PBEsol predicts that a 2D sheet of ZrSSe (under an in-plane biaxial strain of +3%) has a hole mass (harmonic mean over directions) of 0.207 m_e, an energy relative to the unstrained cell of 17.00 meV/atom and a mean in-plane stress, positive in tension of 2.334 N/m. GLLB-SC predicts that CsKH6SnO6 (R3) (+3% biaxial strain in the (0001) plane, other dimensions held) (remark: doubtful) has a hole mass (harmonic mean over directions) of 4.197 m_e. PBE+D3(BJ) predicts that InGa3Se2S2 (P3m1) (at 3 GPa) has a hole mass (harmonic mean over directions) of 0.268 m_e. LDA+U predicts that AgSbTi2O6 (R3) (remark: doubtful: it relaxed to a cell whose proportions differ from the given one's by over 8%) has a hole mass (harmonic mean over directions) of 2.629 m_e. PBE gives potassium metasilicate (K2SiO3) (C2/c) (at the lattice parameters of K2CO3) (remark: doubtful) a hole mass (harmonic mean over directions) of 2.594 m_e. PBE predicts that In3Ga2AlP6 (Cm) has a hole mass (harmonic mean over directions) of 0.217 m_e. PBE predicts that Ba3ZrTi2O9 (Amm2) (remark: doubtful) has a hole mass (harmonic mean over directions) of 1.365 m_e. AM05 predicts that Li3Hg2SbO6 (C2/m) has a hole mass (harmonic mean over directions) of 1.259 m_e.